First-principles data

Calculations on a sheet of MnCr2O8 (P-3) (2 layers) with r²SCAN+rVV10 yield a CBM depth below vacuum of 7.2 eV.
With DFT-r2SCAN, we obtain for a neutral oxygen-site vacancy (VO) (next to 2 Ti) in trigonal Sr₃TaTi₂O₉ (strontium tantalum titanium oxide) (P-3m1) (30-site supercell) a D(E) averaged from about 0.4 eV below to about 0.4 eV above EF of 0.289 states/eV per atom.
With HISS, we obtain for Tl substituting for In in HInO2 (P213) (1 in 8) a calculated maximum gap around the Fermi energy of 4.053 eV and a calculated energy gap between occupied and unoccupied states of 4.053 eV. As measured, undoped HInO2 (phase not stated) has a band gap of 3.7 eV.
With PET-OMat-S (machine-learned potential), we obtain for monoclinic SrPt₂InSb (strontium platinum indium antimonide) (P2₁/m) (remark: without LO-TO splitting) a highest-frequency Γ mode without LO–TO splitting of 175 cm^-1.
Calculations on the (100) surface of Ir3RhAl4 (I4/mmm) (4.2 Å film) with r²SCAN+SOC yield a D(E) averaged from about 0.2 eV below to about 0.2 eV above EF of 0.676 states/eV per atom.
With DFT-PBEsol, we obtain for cubic BaInO₃ (barium indium oxide) (Pm-3m) a D(E) averaged from about 0.4 eV below to about 0.4 eV above EF of 0.880 states/eV per atom.
Calculations on tetragonal intermetallic TiAgZn₂ (P4/mmm) with DFT-PBEsol yield a lattice constant a of 4.233 Å, a cell parameter along the c axis of 3.409 Å, a density of 7.788 g/cm³, a mean nearest-neighbour (NN) spacing of 2.718 Å and an average distance from Ag to its 12 nearest neighbors of 2.809 Å.
Calculations on tetragonal intermetallic CaPtAuAl₂ (P4/nmm) with DFT-r2SCAN yield a lattice constant a of 4.317 Å, a cell parameter along the c axis of 10.42 Å, a density of 8.312 g/cm³, a mean nearest-neighbour (NN) spacing of 2.666 Å and a shortest nearest-neighbor distance of 2.461 Å.
With DFT (LDA), we obtain for a neutral O interstitial in Ru3PtNi3Ge4 (P3m1) (33-atom cell) a D(E) averaged from about 0.4 eV below to about 0.4 eV above EF of 0.678 states/eV per atom.
With DFT-HSE06, we obtain for Ta3NbV2C6 (P4mm) a D(E) averaged from about 0.4 eV below to about 0.4 eV above EF of 0.333 states/eV per atom.
With SevenNet-l3i5 (machine-learned potential), we obtain for orthorhombic BaAu₂VSe₄ (barium gold vanadium selenide) (I222) a lowest zone-center optical phonon frequency (negative if imaginary) of -32.87 cm^-1.
With HSE03+SOC, we obtain for titanium replacing tantalum (TiTa) in triclinic Zr₂TaMoC₄ (zirconium tantalum molybdenum carbide) (P1) (1 out of 4) (remark: doubtful: the cells may differ in a second way, such as a distortion that only some of them made, so their differences needn't come from the stated change) a D(E) averaged from about 0.4 eV below to about 0.4 eV above EF of 0.275 states/eV per atom.